With r²SCAN+rVV10, we obtain for the reaction [C4H10O3Si]H* + MoO2Cl2 → [C4H10O3Si]MoOCl2(OH)* at a full inhibitor layer of butyltrihydroxysilane (bound by Si(nBu)(OH)3 → SiC4H11O3* + ½ H2; 5.6 per nm²), less one molecule per cell, on bare TiN(100) (1.78 nm² cell) a Bader partial charge on the reacting H atom in the transition-state structure of 0.62 e and a Bader partial charge on the reacting Mo atom in the transition-state structure of 2.13 e.

Calculations on the reaction O-H* + HfCl4 → O-HfCl3* + HCl (first ligand exchange) on hydroxylated monoclinic ZrO2(-111), with 2.3 terminal OH, 2.3 bridging OH and 2.3 H2O per nm² (slab area 1.33 nm² per cell) with r²SCAN+rVV10 (remark: charges from the smooth valence density) yield a QTAIM charge on the reacting H atom at the transition state of 0.44 e, a QTAIM charge on the reacting Hf atom at the transition state of 2.51 e and a QTAIM charge on the reacting Cl atom at the transition state of -0.46 e.

Calculations on the reaction O-H* + AlEt3 → O-AlEt2* + C2H6 (first ligand exchange) on hydroxylated monoclinic-phase HfO$_{2}$ (-111), OH site density 2.3 per nm² terminal plus 2.3 per nm² bridging (periodic surface cell, 1.31 nm²) with r²SCAN+rVV10 (remark: other bonds change too) yield a q$_{Bader}$ of the reacting H atom at the TS of 0.49 e, a q$_{Bader}$ of the reacting Al atom at the TS of 2.43 e and a q$_{Bader}$ of the reacting C atom at the TS of -0.64 e.

Calculations on the reaction O-H* + AlMe2(OiPr) → O-AlMe2* + iPrOH (AlMe2(OiPr) = isopropoxodimethylaluminium) at a full inhibitor layer of acetylacetone (enol) (bound by Hacac + OH* → C5H7O2* + H2O; 3.6 per nm²) on amorphous Al2O3 with 7.2 OH per nm² (1.11 nm² cell) with r²SCAN+rVV10 (remark: one patch of a glass that a learned potential made; the slab has a lower form) yield a Bader partial charge on the reacting H atom in the transition-state structure of 0.62 e and a Bader partial charge on the reacting Al atom in the transition-state structure of 2.46 e.

Calculations on the reaction N-H* + SiMe3(NEt2) → N-SiMe3* + HNEt2 (first ligand exchange) on β-Si3N4(0001) with 6.0 NH2 and 6.0 NH per nm² (1.50 nm² cell) with r²SCAN+rVV10 yield a q$_{Bader}$ of the reacting H atom at the TS of 0.48 e and a q$_{Bader}$ of the reacting Si atom at the TS of 2.95 e.

With r²SCAN+rVV10, we obtain for the etch step *OH + *OH → *O + H2O(g) (H2O forming from OH and a neighbouring OH; once the site has reacted with 2 HCl) on pristine anatase TiO$_{2}$(101) (1.16 nm^2 surface supercell) a net Bader charge on the reacting H atom at the saddle point of 0.64 e.

Calculations on the reaction O-H* + RuO4 → O-RuO3(OH)* at a full inhibitor layer of butylphosphonic acid (bound by BuPO3H2 + OH* → PC4H10O3* + H2O; 3.4 per nm²) on amorphous SiO$_{2}$ with 4.1 OH/nm² (simulation cell cross-section 1.45 nm²) with r²SCAN+rVV10 (remark: one patch of a glass that a learned potential made; the slab has a lower form) yield a Bader partial charge on the reacting H atom in the transition-state structure of 0.66 e and a Bader partial charge on the reacting Ru atom in the transition-state structure of 2.44 e.

Calculations on the reaction [C2H3O2]H* + Ru(EtCp)2 → [C2H3O2]Ru(EtCp)* + EtCpH (Ru(EtCp)2 = bis(ethylcyclopentadienyl)ruthenium) at a full inhibitor layer of acetic acid (bound by AcOH + OH* → C2H3O2* + H2O; 3.9 per nm²) on amorphous Ta$_{2}$O$_{5}$ with 4.7 OH/nm² (simulation cell cross-section 1.27 nm²) with r²SCAN+rVV10 (remark: one patch of a glass that a learned potential made; the reference layer relaxed to a lower form; the slab has a lower form) yield a Bader partial charge on the reacting H atom in the transition-state structure of 0.13 e, a Bader partial charge on the reacting O atom in the transition-state structure of -1.27 e, a Bader partial charge on the reacting Ru atom in the transition-state structure of 0.77 e and a Bader partial charge on the reacting C atom in the transition-state structure of -0.06 e.

Calculations on the reaction C7H5O* + H2O → benzaldehyde + OH* at a full inhibitor layer of benzaldehyde (bound by benzaldehyde → C7H5O* + ½ H2; 2.5 per nm²) on clean Ru(0001) surface (simulation cell cross-section 1.57 nm²) with r²SCAN+rVV10 yield a Bader partial charge on the reacting H atom in the transition-state structure of 0.40 e.

With r²SCAN+rVV10, we obtain for the reaction N-H* + SiMe3(NMe2) → N-SiMe3* + HNMe2 (first ligand exchange) on AlN(10-10) passivated with NH$_{2}$ on Al and H on N, one on each top-layer atom (periodic surface cell, 0.93 nm²) a q$_{Bader}$ of the reacting H atom at the TS of 0.48 e and a q$_{Bader}$ of the reacting Si atom at the TS of 2.94 e.

Calculations on the reaction O-H* + MoO2Cl2 → O-MoO2Cl* + HCl at a full inhibitor layer of acetic acid (bound by AcOH + OH* → C2H3O2* + H2O; 3.4 per nm²) on amorphous WO$_{3}$ with 4.1 OH/nm² (model of the native oxide on W) (simulation cell cross-section 1.46 nm²) with r²SCAN+rVV10 (remark: an unconfirmed saddle; one patch of a glass that a learned potential made) yield a Bader partial charge on the reacting H atom in the transition-state structure of 0.49 e, a Bader partial charge on the reacting Mo atom in the transition-state structure of 2.57 e and a Bader partial charge on the reacting Cl atom in the transition-state structure of -0.48 e.

Calculations on the reaction O-H* + RuO4 → O-RuO3(OH)* on Ru(0001) surface covered by disordered RuO$_{2}$ with 3.8 OH/nm² (Ru native-oxide model) (simulation cell cross-section 1.57 nm²) with r²SCAN+rVV10 (remark: one patch of a glass that a learned potential made) yield a Bader partial charge on the reacting H atom in the transition-state structure of 0.60 e and a Bader partial charge on the reacting Ru atom in the transition-state structure of 2.14 e.

With r²SCAN+rVV10, we obtain for the reaction O-H* + MoO2Cl2 → O-MoO2Cl* + HCl at a full inhibitor layer of butanethiol (bound by BuSH + OH* → C4H9S* + H2O; 4.1 per nm²), less one molecule per cell, on a-MoO$_{3}$ with 4.1 OH/nm² (Mo native oxide model) (simulation cell cross-section 1.46 nm²) (remark: one patch of a glass that a learned potential made) a Bader partial charge on the reacting H atom in the transition-state structure of 0.39 e, a Bader partial charge on the reacting Mo atom in the transition-state structure of 2.50 e and a Bader partial charge on the reacting Cl atom in the transition-state structure of -0.36 e.

Calculations on the reaction O-H* + GaEt3 → O-GaEt2* + C2H6 (first ligand exchange) on hydroxylated rutile SnO$_{2}$(110) with 4.7 on-top OH and 4.7 bridging OH per square nanometre (periodic surface cell, 1.29 nm²) with r²SCAN+rVV10 (remark: other bonds change too; sensitive to the slab's thickness) yield a q$_{Bader}$ of the reacting H atom at the TS of 0.51 e, a q$_{Bader}$ of the reacting Ga atom at the TS of 1.41 e and a q$_{Bader}$ of the reacting C atom at the TS of -0.42 e.

Calculations on the reaction O-H* + ZnCl2 → O-ZnCl* + HCl (first ligand exchange) on hydroxyl-terminated β-Ga$_{2}$O$_{3}$(010), 5.8 terminal OH and 5.8 bridging OH per nm² (periodic surface cell, 1.37 nm²) with r²SCAN+rVV10 (remark: the saddle covers only a later part of the step) yield a q$_{Bader}$ of the reacting H atom at the TS of 0.48 e, a q$_{Bader}$ of the reacting Zn atom at the TS of 1.30 e and a q$_{Bader}$ of the reacting Cl atom at the TS of -0.54 e.

With r²SCAN+rVV10, we obtain for the reaction GaCH3(g) + H* → GaH(CH3)* (insertion in a surface bond) at a surface Ga atom on GaN(0001):H (H-covered to 0.75 monolayer, 1.05 nm² periodic surface cell) a q$_{Bader}$ of the reacting H atom at the TS of -0.34 e.

Calculations on the reaction CF3COOH → C2OF3* + O* + H* (in which further bonds part too) on clean W(110) surface (simulation cell cross-section 1.13 nm²) with r²SCAN+rVV10 yield a Bader partial charge on the reacting H atom in the transition-state structure of 0.16 e.

Calculations on the reaction O-H* + AlMe2(OiPr) → O-AlMe(OiPr)* + CH4 (first ligand exchange) on amorphous InGaZnO4 with 6.9 OH per nm² (1.16 nm² cell) with r²SCAN+rVV10 (remark: one patch of a glass that a learned potential made; the saddle covers only part of the step; charges from the smooth valence density) yield a QTAIM charge on the reacting H atom at the transition state of 0.35 e, a QTAIM charge on the reacting Al atom at the transition state of 2.39 e and a QTAIM charge on the reacting C atom at the transition state of -0.48 e.

Calculations on the reaction AsH2* → AsH* + H* (decomposition of an adsorbed fragment; the group's H moves to a surface As atom that is three or more bonds from its site, and its As atom bonds to a surface As atom that is three or more bonds from its site) at two bonded surface atoms (Ga-AsH2 and As-H) on otherwise clean GaAs(110) (1.35 nm² cell) with r²SCAN+rVV10 yield a q$_{Bader}$ of the reacting H atom at the TS of -0.16 e.